Calculated properties

When a C atom (in C4H12NO3Si; bonded to 3 H and N; one of 2 alike) of the adsorbed product of the step O-SiMe2(NMe2)* + O3 → O-SiMe(NMe2)(CH2-OOOH)* (earlier: SiMe2(NMe2)2 binds at O-H and loses NMe2 as HNMe2) on α-cristobalite SiO2(101) with 4.9 Q³ silanols/nm² (areal coverage of 0.61 per square nanometer) is calculated with PBEsol ΔSCF on r2SCAN+rVV10 geometries (remark: not checked against measurements; the product may have lower forms), the C 1s BE shift referenced to C attached to 3 H and one N in BDMADMS vapor is 0.12 eV.

We ran r2SCAN ΔSCF on r2SCAN+rVV10 geometries on a C atom (bonded to H, N and 2 C; one of 2 alike) of intact adsorbed SiH3(NiPr2) on clean m-ZrO2(-111) (areal coverage of 0.75 per square nanometer) (remark: not checked against measurements) and found that its core-level C 1s binding-energy shift (relative to C bonded to H, N and 2 C in gaseous SiH3(NiPr2)) is -1.11 eV, its initial-state part of the C 1s shift (relative to C bonded to H, N and 2 C in gaseous SiH3(NiPr2)) is 0.07 eV and its final-state (screening) part of the C 1s shift (relative to C bonded to H, N and 2 C in gaseous SiH3(NiPr2)) is -1.18 eV.

When a C atom (bonded to 3 H and N) of intact adsorbed HNEtMe on bare Ru(0001) (coverage 0.99 per nm²) is calculated with PBEsol ΔSCF on r2SCAN+rVV10 geometries (remark: not checked against measurements), the core-level C 1s binding-energy shift (relative to C bonded to 3 H and N in gaseous HNEtMe, after adding the adsorbate-free surface's work function) is -0.68 eV.

We ran HSE06 ΔSCF on r2SCAN geometries on the Ta-C pair (Ta_{Hf}–C_{O}) in ordered Hf0.5Zr0.5O2 [Pc, #7] (polar orthorhombic phase, Hf and Zr in alternate (001) planes, charge -3, on the O site with 2 Hf at 2.13 to 2.25 Å and 2 Zr at 2.13 to 2.26 Å, atom: C with 1 Ta at 1.98 Å, 2 Zr at 2.14 to 2.17 Å and 1 Hf at 2.20 Å, part of the defect) (remark: such values missed their lab check) and found that its ΔEB(C 1s) relative to C_O (q = -2) is 0.34 eV.

We ran r2SCAN ΔSCF on r2SCAN+rVV10 geometries on a C atom (in C2H3O2; bonded to 3 H and C) of reacted acetic acid (split into C2H3O2 (on Al) and H (on O)) on bare α-Al2O3 (1-102) substrate (areal coverage of 0.82 per square nanometer) (remark: not checked against measurements; other products may be lower) and found that its C 1s binding energy minus that of C bonded to 3 H and C in gaseous AcOH is -0.72 eV, its C 1s BE shift due to initial-state effects (ref. C bound to 3 H and C in AcOH vapour) is 0.22 eV and its relaxation contribution to the C 1s chemical shift, referenced to carbon bonded to 3 H and one C in the free AcOH molecule is -0.94 eV.

When a C atom (in C2H6Al; bonded to 3 H and Al, and to Cu of the surface) of the adsorbed product of the step AlMe3 → AlMe2* + Me* on bare Cu(110) slab (areal coverage of 0.93 per square nanometer) is calculated with r2SCAN ΔSCF on r2SCAN+rVV10 geometries (remark: not checked against measurements; the product may have lower forms), the ΔBE(C 1s) vs. C bonded to 3 H and Al in AlMe3(g) (adsorbate-free surface work function added) is -1.30 eV, the initial-state part of the C 1s shift (relative to C bonded to 3 H and Al in gaseous AlMe3, after adding the adsorbate-free surface's work function) is 1.43 eV and the final-state (screening) part of the C 1s shift (relative to C bonded to 3 H and Al in gaseous AlMe3, after adding the adsorbate-free surface's work function) is -2.73 eV.

We ran r2SCAN ΔSCF on r2SCAN+rVV10 geometries on a C atom (bonded to 3 H and Al; 0.3 Å below the adsorbate-free surface's top heavy atom) of intact adsorbed AlMe2(OiPr) on OH-terminated amorphous HfO2 (6.7 OH nm⁻²) (areal coverage of 0.84 per square nanometer) (remark: not checked against measurements; one small patch, and a learned potential made the glass) and found that its core-level C 1s binding-energy shift (relative to C bonded to 3 H and Al in gaseous AlMe2(OiPr), 1.95 Å from its heavy neighbour) is -2.35 eV, its initial-state part of the C 1s shift (relative to C bonded to 3 H and Al in gaseous AlMe2(OiPr), 1.95 Å from its heavy neighbour) is -1.15 eV and its final-state (screening) part of the C 1s shift (relative to C bonded to 3 H and Al in gaseous AlMe2(OiPr), 1.95 Å from its heavy neighbour) is -1.20 eV.

We ran HSE06 ΔSCF on r2SCAN geometries on F on C's site next to Ti on Si's site in 4H-SiC [P63mc] (4H polytype, charge +3, on the C site with 4 Si at 1.88 to 1.90 Å and the Si site with 4 C at 1.88 to 1.89 Å, atom: C with 3 Si at 1.88 to 1.89 Å and 1 Ti at 1.96 Å, 2.0 Å from the defect) (remark: such values missed their lab check) and found that its carbon 1s core-electron binding energy minus its value at the same site in the defect-free lattice is 0.86 eV and its ΔEB(C 1s) relative to the perfect-crystal C site average is 0.83 eV.

When a C atom (bonded to H, 2 C and Ru; one of 5 alike) of intact adsorbed RuCp2 on clean (010)-oriented NiSi surface (Pnma convention, b shorter than a and c) (areal coverage of 0.89 per square nanometer) is calculated with r2SCAN ΔSCF on r2SCAN+rVV10 geometries (remark: not checked against measurements; the thin slab distorts; the surface is metastable, as it has a lower form; partly dissociated, with a bond stretched by over 18%), the vacuum-referenced C 1s binding-energy shift (work function of the adsorbate-free surface added) vs. C bonded to H, 2 C and Ru in gas-phase bis(cyclopentadienyl)ruthenium is -0.46 eV, the initial-state part of the C 1s shift (relative to C bonded to H, 2 C and Ru in gaseous RuCp2, after adding the adsorbate-free surface's work function) is 1.67 eV and the final-state (screening) part of the C 1s shift (relative to C bonded to H, 2 C and Ru in gaseous RuCp2, after adding the adsorbate-free surface's work function) is -2.13 eV.

When a C atom (in C2H6InO; bonded to 3 H and In) of the adsorbed product of the step O-InMe2* + H2O2 → O-InMe(OMe)* + H2O (earlier: InMe3 binds at O-H and loses Me as CH4) on In2O3(111) (bixbyite, hydroxylated, bridging OH: 3.4 nm⁻²) (areal coverage of 0.56 per square nanometer) is calculated with r2SCAN ΔSCF on r2SCAN+rVV10 geometries (remark: not checked against measurements; the product may have lower forms), the C 1s binding energy shift with respect to C bound to 3 H and one In in gaseous trimethylindium is -0.62 eV, the initial-state C 1s chemical shift relative to C bonded to 3 H and In in gaseous trimethylindium (InMe3) is 0.31 eV and the relaxation contribution to the C 1s BE shift relative to C bonded to 3 H and In in the free InMe3 molecule is -0.93 eV.

We ran CCSD(T) with a fixed core hole on r2SCAN+rVV10 geometries on a C atom (bonded to H, N and 2 C) of gaseous isopropylamine (iPrNH2) (free molecule) and found that its XPS chemical shift of C 1s vs. C bonded to 4 H in CH4(g) is 0.55 eV.

We ran PBEsol ΔSCF on r2SCAN+rVV10 geometries on a C atom (bonded to 3 H and N; C-N 1.44 Å) of intact adsorbed Al(NMe2)3 on bare Ir(111) (coverage 0.98 per nm²) (remark: not checked against measurements) and found that its core-level C 1s binding-energy shift (relative to C bonded to 3 H and N in gaseous Al(NMe2)3, after adding the adsorbate-free surface's work function) is -0.74 eV.